Calculations on Li8Pb3 (R-3m) with DFT (r2SCAN) yield a total magnetic moment per atom of 0.00 μB/atom.
Calculations on LuMgBC₂ (C2/m, #12) with DFT (r2SCAN) yield a heat of formation of -0.33 eV/atom.
With r²SCAN+rVV10, we obtain for RbAuS₃ (C2/c, #15) a density ρ of 4.79 g/cm³, an E_hull (compound itself excluded from the hull) of 42 meV atom⁻¹ and a cohesive energy Ec of 3.30 eV/atom.
In the lab, ZnAl2S4 (Fd-3m) shows a density of 3.3 g/cm³ (spinel, experimental density). Calculations on spinel zinc thioaluminate with DFT (r2SCAN) yield a density ρ of 3.27 g/cm³, an E_hull (compound itself excluded from the hull) of -27 meV atom⁻¹ and a cohesive energy Ec of 4.13 eV/atom.